First-principles data

monoclinic Pb7S3Se4(110) slab (C2/m), 8.3 Å thick film by r2SCAN+rVV10 → ionization potential 4.9 eV
monoclinic NiFeBaP2 (C2), neutral barium vacancy, supercell of 30 atoms by GGA-PBEsol → density of states within about 0.4 eV of the Fermi level 0.640 states/eV per atom, net spin moment of the cell 0.000 μB, largest spin moment on one atom 1.056 μB
orthorhombic Pt2ScSi (Cmcm) by HSE → density of states within about 0.4 eV of the Fermi level 0.199 states/eV per atom, shear modulus (Hill average) 84.30 GPa, Young's modulus (Hill average) 220.4 GPa, Poisson's ratio (Hill average) 0.307, longitudinal speed of sound in a polycrystal 4.987 km/s, transverse speed of sound in a polycrystal 2.631 km/s
tetragonal Al5Pd4Co (P4/mmm) by GGA-PBEsol → lowest optical phonon at the zone centre (negative if imaginary) 68.23 cm⁻¹